compound, space group, system, method, remark, result
monoclinic ZrO2, P21/c, "As on O's site, on the O site with 3 Zr neighbours at a mean 2.09 Å, net spin 1 μB at charge 0 and 0 μB at charge -1", r2SCAN + one-dimensional multiphonon theory with HSE06 coupling, "it has rearranged away from the named sites; one charge is never the lowest (negative U); such values missed their lab check badly, and real capture can be far faster", "electron capture cross-section σ_n at room temperature via direct multiphonon emission, defect charge q = 0 before capture 2.1e-16 cm²"
reaction of Ti(CH3)Cl3 with HCOOH to form Ti(HCOO)Cl3 and CH4 in the gas phase, -, -, ωB97M-V//ωB97X-D3(BJ), -, "κ_Eckart (highest TS, 100 °C) 3; κ_Eckart (highest TS, 200 °C) 1.9; κ_Eckart (highest TS, 300 °C) 1.6; κ_Eckart (highest TS, 400 °C) 1.4"
hydroxylated α-Al2O3(0001) termination with 15.3 μ-OH/nm², -, "surface O atom (bonded to H and Al, and to Nb of the adsorbate; donating 2 H bonds to O; 0.2 Å above the adsorbate-free surface's top heavy atom) beside intact adsorbed Nb(OEt)5, θ = 0.73 nm⁻²", r2SCAN+rVV10, -, bond distance R(O–H) 0.99 Å; bond distance R(O–Al) 1.91 Å; O–Nb(ads) bond length 2.23 Å; H-to-acceptor separation in the shortest hydrogen bond donated to oxygen 1.94 Å
Ca/Sn co-doped rocksalt AlN with 16.7% Ca and 16.7% Sn on the cation sites, -, "0 GPa, Al32Ca8Sn8N48 quasirandom supercell, single configuration", LDA, the same calculation in r2SCAN+rVV10 missed its lab check, energy relative to the wurtzite-type (B4) structure 243.5 meV per formula unit